Calculated properties

Within DFT (r2SCAN), Ag2 Mg6 Ni1 in #189 is found to have a position of the reflectivity dip of 620 nm and a reflectivity at the bottom of the spectral dip of 71 %.
Within DFT (r2SCAN), LaPd2Cu in R-3m is found to have a position of the reflectivity dip of 430 nm and a reflectivity at the bottom of the spectral dip of 45 %.
Y2Ir4ZnGa3 in P-4m2 was studied in DFT (r2SCAN), where its position of the reflectivity dip equals 510 nm and its reflectivity at the bottom of the spectral dip equals 53 %.
Within DFT (r2SCAN), Ga1 Ir1 La1 in #189 is found to have a position of the reflectivity dip of 570 nm and a reflectivity at the bottom of the spectral dip of 48 %.
Within DFT (r2SCAN), Ag1 Ga1 Mg2 in #123 is found to have a position of the reflectivity dip of 460 nm and a reflectivity at the bottom of the spectral dip of 66 %.
Within DFT (r2SCAN), Ga3 V1 in #139 is found to have a position of the reflectivity dip of 400 nm and a reflectivity at the bottom of the spectral dip of 51 %.
Within DFT (r2SCAN), Ir1 Pd2 Sn4 in #166 is found to have a position of the reflectivity dip of 670 nm and a reflectivity at the bottom of the spectral dip of 51 %.
Within DFT (r2SCAN), Ag2 Mg6 Sr1 in #123 is found to have a position of the reflectivity dip of 690 nm and a reflectivity at the bottom of the spectral dip of 79 %.
Hf4 Ir3 Ni1 in #139 was studied in DFT (r2SCAN), where its position of the reflectivity dip equals 440 nm and its reflectivity at the bottom of the spectral dip equals 36 %.
Mg3 Ni2 Si4 in #12 was studied in DFT (r2SCAN), where its position of the reflectivity dip equals 560 nm and its reflectivity at the bottom of the spectral dip equals 48 %.
Within DFT (r2SCAN), Ga2 Pt2 Y1 Zn1 in #164 is found to have a position of the reflectivity dip of 490 nm and a reflectivity at the bottom of the spectral dip of 39 %.
Within DFT (r2SCAN), Cu3 Pt1 Y3 in #44 is found to have a position of the reflectivity dip of 490 nm and a reflectivity at the bottom of the spectral dip of 42 %.